Calculated properties

We ran HISS on rhombohedral Au3In2As5 (space group R3m) and found that its calculated band gap is 0.0 eV.
When monoclinic InTaSeCl4 (space group C2) is calculated with DFT (r2SCAN), the calculated band gap is 1.8 eV.
We ran TASK on rhombohedral ZnMgS2 (space group R3m) (-1.5% biaxial strain parallel to (0001)) and found that its calculated band gap is 4.3 eV.
When TlCdFI2 (space group P21/m) (on the lattice of TlCdFBr2) is calculated with DD-PBE0, the calculated band gap is 3.1 eV.
When orthorhombic InHCl (space group Immm) (in the InHBr lattice) is calculated with DSH, the calculated band gap is 3.4 eV.
We ran HISS on ZnMoO4 (space group P21/c) (-0.5% biaxial strain in the (001) plane) and found that its calculated band gap is 6.5 eV. In experiments on unstrained ZnMoO4 (wolframite, P2/c), the band gap is 3.22 eV.
We ran PBEsol+D3 on cubic AgBa2As (space group Fm-3m) (remark: doubtful: the gap is so narrow that the bands may be crossed or inverted) and found that its calculated band gap is 0.1 eV.
When SrAl2S4 (space group I422) (+0.8% biaxial strain in the (110) plane) is calculated with QSGW, the calculated band gap is 6.0 eV.
When tetragonal PbRhIrTi (space group I-4m2) is calculated with HSE12, the calculated band gap is 0.0 eV.
We ran DFT (r2SCAN) on tetragonal CsFrAt2 (space group P4/mmm) (+1.6% biaxial strain parallel to (001)) and found that its calculated band gap is 3.2 eV.
When orthorhombic MgCaH2N2 (space group Pnnm) is calculated with hybrid DFT (HSE06), the calculated band gap is 3.8 eV.
When orthorhombic Al2GaP2Sb (space group Imm2) (in the GaAl2P2As lattice) is calculated with GW (G₀W₀@r2SCAN), the calculated band gap is 1.6 eV.
When orthorhombic Zr2HfC (space group Cmmm) is calculated with DFT (r2SCAN), the calculated band gap is 0.0 eV.
We ran DFT (r2SCAN) on Y4SbS3 (space group I4/mmm) and found that its calculated band gap is 0.0 eV.
We ran HSEsol on 15R-ZnS (space group R3m) (+4.5% biaxial strain in the (0001) plane, other dimensions held) (remark: doubtful: a label or description may not fit the structure that was computed) and found that its calculated band gap is 2.8 eV. When unstrained ZnS (β, F-43m) is measured, the band gap is 3.66 eV.
When rhombohedral Al2AsSb (space group R3m) (uniaxial [0001] strain of +3%) is calculated with hybrid DFT (HSE06), the calculated band gap is 1.0 eV.
We ran DFT (r2SCAN) on monoclinic AgLiO2 (space group C2/m) and found that its calculated band gap is 0.8 eV.
We ran rev-vdW-DF2 on Ti4AlSn (space group C2/m) and found that its calculated band gap is 0.0 eV.
We ran hybrid DFT (HSE06) on Sc2O (space group P4/nmm) and found that its calculated band gap is 0.0 eV.
We ran hybrid DFT (HSE06) on tetragonal AlIn4CuTe8 (space group P-42m) and found that its calculated band gap is 1.2 eV.
When TaWZr2C4 (space group P2/m) (on the lattice of TaWV2C4) is calculated with DFT (PBEsol), the calculated band gap is 0.0 eV.
When LaZnGe (space group Imma) is calculated with HISS, the calculated band gap is 0.0 eV.
We ran HSE12 on orthorhombic Pd2CaAsP3 (space group Imm2) (+2.4% biaxial strain parallel to (001)) and found that its calculated band gap is 0.0 eV.
We ran DFT (PBEsol) on tetragonal lithium aluminum disulfide (space group P-4m2) and found that its calculated band gap is 3.1 eV.